At the r2SCAN + spin-orbit coupling level, holes in Ge2AsS2 in C2/m (remark: The undoped crystal's own electrons and holes change the coefficient by 10 μV/K or more up to 10²¹ per cm³ at 300 K, up to 10²¹ at 600 K and up to 10²¹ at 900 K, and the second set's often at heavier doping and lower temperature too. Those values hang on the overlap, and on giving electrons and holes the same relaxation time. r2SCAN can close a real gap. HSE06 gives these bands no gap) shows a 900 K Seebeck coefficient when doped to 1e+21 carriers per cubic centimeter of 6 uV/K.
At the r2SCAN + spin-orbit coupling level, positive charge carriers (holes) in Ba3Sn2 in P4_32_12 (remark: The undoped crystal's own electrons and holes change the coefficient by 10 μV/K or more up to 10¹⁹ per cm³ at 600 K and up to 10²⁰ at 900 K, and the second set's often at heavier doping and lower temperature too. Those values, of which some even have their sign reversed, hang on the gap, and on giving electrons and holes the same relaxation time. r2SCAN usually makes a gap too narrow. HSE06 gives these bands a gap of 0.71 eV) shows a 900 K Seebeck coefficient when doped to 1e+19 carriers per cubic centimeter of -9 uV/K.
According to HSE06 + spin-orbit coupling, CB electrons in In4Sb2S9 in P-3c1 has a 900 K Seebeck coefficient when doped to 1e+18 carriers per cubic centimeter of -706 uV/K, a 900 K Seebeck coefficient when doped to 1e+19 carriers per cubic centimeter of -510 uV/K, a 900 K Seebeck coefficient when doped to 1e+20 carriers per cubic centimeter of -313 uV/K and a 900 K Seebeck coefficient when doped to 1e+21 carriers per cubic centimeter of -126 uV/K.
According to HSE06 + spin-orbit coupling, positive charge carriers (holes) in Mg4B6O12S in I-43m has a 900 K Seebeck coefficient when doped to 1e+18 carriers per cubic centimeter of 828 uV/K, a 900 K Seebeck coefficient when doped to 1e+19 carriers per cubic centimeter of 630 uV/K, a 900 K Seebeck coefficient when doped to 1e+20 carriers per cubic centimeter of 431 uV/K and a 900 K Seebeck coefficient when doped to 1e+21 carriers per cubic centimeter of 233 uV/K.
At the r2SCAN + spin-orbit coupling level, CB electrons in Bi3InTe6 in R3m (remark: The undoped crystal's own electrons and holes change the coefficient by 10 μV/K or more up to 10¹⁹ per cm³ at 300 K, up to 10¹⁹ at 600 K and up to 10²⁰ at 900 K, and the second set's often at heavier doping and lower temperature too. Those values hang on the gap, and on giving electrons and holes the same relaxation time. r2SCAN usually makes a gap too narrow. HSE06 gives these bands a gap of 0.03 eV) shows a 900 K Seebeck coefficient when doped to 1e+18 carriers per cubic centimeter of -78 uV/K and a 900 K Seebeck coefficient when doped to 1e+21 carriers per cubic centimeter of -77 uV/K.
At the HSE06 + spin-orbit coupling level, holes in Lu2ZnO4 in C2/m shows a 900 K Seebeck coefficient when doped to 1e+18 carriers per cubic centimeter of 765 uV/K, a 900 K Seebeck coefficient when doped to 1e+19 carriers per cubic centimeter of 567 uV/K, a 900 K Seebeck coefficient when doped to 1e+20 carriers per cubic centimeter of 371 uV/K and a 900 K Seebeck coefficient when doped to 1e+21 carriers per cubic centimeter of 191 uV/K.
At the r2SCAN + spin-orbit coupling level, holes in Bi4GeTe6S in P-3m1 (remark: The undoped crystal's own electrons and holes change the coefficient by 10 μV/K or more up to 10¹⁹ per cm³ at 300 K, up to 10²⁰ at 600 K and up to 10²⁰ at 900 K, and the second set's often at heavier doping and lower temperature too. Those values, of which some even have their sign reversed, hang on the gap, and on giving electrons and holes the same relaxation time. r2SCAN can close a real gap. HSE06 gives these bands a gap of 0.06 eV) shows a 900 K Seebeck coefficient when doped to 1e+18 carriers per cubic centimeter of -32 uV/K and a 900 K Seebeck coefficient when doped to 1e+19 carriers per cubic centimeter of -15 uV/K.
At the HSE06 + spin-orbit coupling level, positive charge carriers (holes) in Rb2LaNb2O7Cl in P4/mmm shows a 900 K Seebeck coefficient when doped to 1e+18 carriers per cubic centimeter of 803 uV/K, a 900 K Seebeck coefficient when doped to 1e+19 carriers per cubic centimeter of 604 uV/K, a 900 K Seebeck coefficient when doped to 1e+20 carriers per cubic centimeter of 406 uV/K and a 900 K Seebeck coefficient when doped to 1e+21 carriers per cubic centimeter of 207 uV/K.
At the HSE06 + spin-orbit coupling level, positive charge carriers (holes) in 57R-silicon carbide shows a 900 K Seebeck coefficient when doped to 1e+18 carriers per cubic centimeter of 747 uV/K, a 900 K Seebeck coefficient when doped to 1e+19 carriers per cubic centimeter of 549 uV/K, a 900 K Seebeck coefficient when doped to 1e+20 carriers per cubic centimeter of 351 uV/K and a 900 K Seebeck coefficient when doped to 1e+21 carriers per cubic centimeter of 163 uV/K.
At the HSE06 + spin-orbit coupling level, electrons in 4H-Ge in P63/mmc shows a 900 K Seebeck coefficient when doped to 1e+18 carriers per cubic centimeter of -387 uV/K, a 900 K Seebeck coefficient when doped to 1e+19 carriers per cubic centimeter of -396 uV/K, a 900 K Seebeck coefficient when doped to 1e+20 carriers per cubic centimeter of -242 uV/K and a 900 K Seebeck coefficient when doped to 1e+21 carriers per cubic centimeter of -106 uV/K.
At the r2SCAN + spin-orbit coupling level, CB electrons in TaNiP2 in Pnma (remark: The undoped crystal's own electrons and holes change the coefficient by 10 μV/K or more up to 10²¹ per cm³ at 300 K, up to 10²¹ at 600 K and up to 10²¹ at 900 K, and the second set's often at heavier doping and lower temperature too. Those values, of which some even have their sign reversed, hang on the overlap, and on giving electrons and holes the same relaxation time. r2SCAN can close a real gap) shows a 900 K Seebeck coefficient when doped to 1e+18 carriers per cubic centimeter of 5 uV/K and a 900 K Seebeck coefficient when doped to 1e+19 carriers per cubic centimeter of 5 uV/K.
According to HSE06 + spin-orbit coupling, positive charge carriers (holes) in c-titanium disulfide has a 900 K Seebeck coefficient when doped to 1e+18 carriers per cubic centimeter of -19 uV/K, a 900 K Seebeck coefficient when doped to 1e+19 carriers per cubic centimeter of 51 uV/K, a 900 K Seebeck coefficient when doped to 1e+20 carriers per cubic centimeter of 230 uV/K and a 900 K Seebeck coefficient when doped to 1e+21 carriers per cubic centimeter of 119 uV/K.
According to hybrid DFT (HSE06), electrons in MgSiO3 in Pbca has a 900 K Seebeck coefficient when doped to 1e+18 carriers per cubic centimeter of -529 uV/K, a 900 K Seebeck coefficient when doped to 1e+19 carriers per cubic centimeter of -333 uV/K and a 900 K Seebeck coefficient when doped to 1e+20 carriers per cubic centimeter of -151 uV/K.
At the r2SCAN + spin-orbit coupling level, CB electrons in K4CdBr6 in R-3c shows a 900 K Seebeck coefficient when doped to 1e+21 carriers per cubic centimeter of -21 uV/K.
At the HSE06 + spin-orbit coupling level, positive charge carriers (holes) in Yb4Mg4Fe3H22 in P-43m (remark: The holes are so heavy that they may hop rather than move in bands, which the calculation assumes) shows a 900 K Seebeck coefficient when doped to 1e+19 carriers per cubic centimeter of -802 uV/K and a 900 K Seebeck coefficient when doped to 1e+20 carriers per cubic centimeter of 475 uV/K.
At the r2SCAN + spin-orbit coupling level, CB electrons in AsTeSe3 in P2_1/m (remark: The undoped crystal's own electrons and holes change the coefficient by 10 μV/K or more up to 10²¹ per cm³ at 300 K, up to 10²¹ at 600 K and up to 10²¹ at 900 K, and the second set's often at heavier doping and lower temperature too. Those values, of which some even have their sign reversed, hang on the overlap, and on giving electrons and holes the same relaxation time. r2SCAN can close a real gap. HSE06 gives these bands no gap) shows a 900 K Seebeck coefficient when doped to 1e+19 carriers per cubic centimeter of 3 uV/K, a 900 K Seebeck coefficient when doped to 1e+20 carriers per cubic centimeter of 3 uV/K and a 900 K Seebeck coefficient when doped to 1e+21 carriers per cubic centimeter of 5 uV/K.
At the r2SCAN + spin-orbit coupling level, positive charge carriers (holes) in zinc sulfide (ZnS) in P6_3mc shows a 900 K Seebeck coefficient when doped to 1e+18 carriers per cubic centimeter of 733 uV/K and a 900 K Seebeck coefficient when doped to 1e+21 carriers per cubic centimeter of 156 uV/K.
At the r2SCAN + spin-orbit coupling level, CB electrons in Ba5Nb2O10 in Cmc2_1 shows a 900 K Seebeck coefficient when doped to 1e+18 carriers per cubic centimeter of -675 uV/K, a 900 K Seebeck coefficient when doped to 1e+19 carriers per cubic centimeter of -477 uV/K, a 900 K Seebeck coefficient when doped to 1e+20 carriers per cubic centimeter of -282 uV/K and a 900 K Seebeck coefficient when doped to 1e+21 carriers per cubic centimeter of -104 uV/K.
According to r2SCAN + spin-orbit coupling, positive charge carriers (holes) in Bi2Se2S in R3m (remark: The undoped crystal's own electrons and holes change the coefficient by 10 μV/K or more up to 10¹⁸ per cm³ at 300 K, up to 10¹⁹ at 600 K and up to 10²⁰ at 900 K, and the second set's often at heavier doping and lower temperature too. Those values, of which some even have their sign reversed, hang on the gap, and on giving electrons and holes the same relaxation time. r2SCAN usually makes a gap too narrow. HSE06 gives these bands a gap of 0.38 eV) has a 900 K Seebeck coefficient when doped to 1e+19 carriers per cubic centimeter of 40 uV/K.
According to HSE06 + spin-orbit coupling, positive charge carriers (holes) in Sr2CaTe3 in P-3m1 has a 900 K Seebeck coefficient when doped to 1e+18 carriers per cubic centimeter of 600 uV/K, a 900 K Seebeck coefficient when doped to 1e+19 carriers per cubic centimeter of 402 uV/K, a 900 K Seebeck coefficient when doped to 1e+20 carriers per cubic centimeter of 212 uV/K and a 900 K Seebeck coefficient when doped to 1e+21 carriers per cubic centimeter of 68 uV/K.
At the HSE06 + spin-orbit coupling level, positive charge carriers (holes) in Cu3AsO4 in I-42m shows a 900 K Seebeck coefficient when doped to 1e+18 carriers per cubic centimeter of -202 uV/K, a 900 K Seebeck coefficient when doped to 1e+19 carriers per cubic centimeter of -201 uV/K, a 900 K Seebeck coefficient when doped to 1e+20 carriers per cubic centimeter of 28 uV/K and a 900 K Seebeck coefficient when doped to 1e+21 carriers per cubic centimeter of 268 uV/K.
At the r2SCAN + spin-orbit coupling level, positive charge carriers (holes) in Ba2LaSnS5 in Cmc2_1 (remark: The undoped crystal's own electrons and holes change the coefficient by 10 μV/K or more up to 10²¹ per cm³ at 300 K, up to 10²¹ at 600 K and up to 10²¹ at 900 K, and the second set's often at heavier doping and lower temperature too. Those values, of which some even have their sign reversed, hang on the overlap, and on giving electrons and holes the same relaxation time. r2SCAN can close a real gap. HSE06 gives these bands no gap) shows a 900 K Seebeck coefficient when doped to 1e+19 carriers per cubic centimeter of 6 uV/K.
At the r2SCAN + spin-orbit coupling level, CB electrons in Ba3ScTe5 in P6_3/mcm (remark: The undoped crystal's own electrons and holes change the coefficient by 10 μV/K or more up to 10²¹ per cm³ at 300 K, up to 10²¹ at 600 K and up to 10²¹ at 900 K, and the second set's often at heavier doping and lower temperature too. Those values, of which some even have their sign reversed, hang on the overlap, and on giving electrons and holes the same relaxation time. r2SCAN can close a real gap. HSE06 gives these bands no gap) shows a 900 K Seebeck coefficient when doped to 1e+19 carriers per cubic centimeter of 3 uV/K.
At the HSE06 + spin-orbit coupling level, positive charge carriers (holes) in BiInS2 in C2/c shows a 900 K Seebeck coefficient when doped to 1e+18 carriers per cubic centimeter of -4 uV/K, a 900 K Seebeck coefficient when doped to 1e+19 carriers per cubic centimeter of -4 uV/K, a 900 K Seebeck coefficient when doped to 1e+20 carriers per cubic centimeter of -4 uV/K and a 900 K Seebeck coefficient when doped to 1e+21 carriers per cubic centimeter of -9 uV/K.
According to HSE06 + spin-orbit coupling, holes in TiSe3 in P21/m has a 900 K Seebeck coefficient when doped to 1e+19 carriers per cubic centimeter of -7 uV/K.
According to HSE06 + spin-orbit coupling, holes in YBiMg2O6 in R3 (remark: The holes are so heavy that they may hop rather than move in bands, which the calculation assumes) has a 900 K Seebeck coefficient when doped to 1e+18 carriers per cubic centimeter of 930 uV/K, a 900 K Seebeck coefficient when doped to 1e+19 carriers per cubic centimeter of 731 uV/K, a 900 K Seebeck coefficient when doped to 1e+20 carriers per cubic centimeter of 533 uV/K and a 900 K Seebeck coefficient when doped to 1e+21 carriers per cubic centimeter of 334 uV/K.
According to r2SCAN + spin-orbit coupling, electrons in Bi2TeI in R-3m (remark: The undoped crystal's own electrons and holes change the coefficient by 10 μV/K or more up to 10²⁰ per cm³ at 300 K, up to 10²⁰ at 600 K and up to 10²⁰ at 900 K, and the second set's often at heavier doping and lower temperature too. Those values hang on the overlap, and on giving electrons and holes the same relaxation time. r2SCAN can close a real gap. HSE06 gives these bands no gap) has a 900 K Seebeck coefficient when doped to 1e+18 carriers per cubic centimeter of -4 uV/K and a 900 K Seebeck coefficient when doped to 1e+19 carriers per cubic centimeter of -5 uV/K.
At the HSE06 + spin-orbit coupling level, positive charge carriers (holes) in Heusler LiAg2In in Fm-3m shows a 900 K Seebeck coefficient when doped to 1e+18 carriers per cubic centimeter of 1 uV/K, a 900 K Seebeck coefficient when doped to 1e+19 carriers per cubic centimeter of 1 uV/K, a 900 K Seebeck coefficient when doped to 1e+20 carriers per cubic centimeter of 1 uV/K and a 900 K Seebeck coefficient when doped to 1e+21 carriers per cubic centimeter of 1 uV/K.
At the HSE06 + spin-orbit coupling level, electrons in Zn5SeS4 in P3m1 shows a 900 K Seebeck coefficient when doped to 1e+18 carriers per cubic centimeter of -422 uV/K, a 900 K Seebeck coefficient when doped to 1e+19 carriers per cubic centimeter of -231 uV/K and a 900 K Seebeck coefficient when doped to 1e+20 carriers per cubic centimeter of -87 uV/K.
At the hybrid DFT (HSE06) level, positive charge carriers (holes) in Sm(OH)2Cl in Pnma shows a 900 K Seebeck coefficient when doped to 1e+18 carriers per cubic centimeter of 764 uV/K, a 900 K Seebeck coefficient when doped to 1e+19 carriers per cubic centimeter of 565 uV/K, a 900 K Seebeck coefficient when doped to 1e+20 carriers per cubic centimeter of 368 uV/K and a 900 K Seebeck coefficient when doped to 1e+21 carriers per cubic centimeter of 183 uV/K.
According to HSE06 + spin-orbit coupling, holes in Bi3Te2S in P-3m1 has a 900 K Seebeck coefficient when doped to 1e+18 carriers per cubic centimeter of 1 uV/K, a 900 K Seebeck coefficient when doped to 1e+19 carriers per cubic centimeter of 4 uV/K and a 900 K Seebeck coefficient when doped to 1e+20 carriers per cubic centimeter of 28 uV/K.
At the HSE06 + spin-orbit coupling level, CB electrons in Bi4GeTe7 in P-3m1 shows a 900 K Seebeck coefficient when doped to 1e+18 carriers per cubic centimeter of 7 uV/K and a 900 K Seebeck coefficient when doped to 1e+19 carriers per cubic centimeter of -22 uV/K.